DFT results

compound; space group; system; theory; ¹¹⁵In nuclear quadrupole coupling constant [MHz]; integrated spin magnetization in the atom's Voronoi volume [electrons]
bixbyite In2O3; No. 206; gallium-gallium pair (Ga_In–Ga_In), charge +1, spin 1/2, on the In site with 6 O at a mean 2.18 Å and the In site with 6 O at a mean 2.19 Å, about C1 symmetry, nucleus: In with 6 O at 2.12 to 2.31 Å, 2.31 Å from the atom with the most spin; r2SCAN on HSE06 geometries; 156; -0.005